Mo3W [Fm-3m] by WC → calculated band-gap energy 0.00 eV
NaCdSi [P4/nmm] by r2SCAN → compression modulus 36 GPa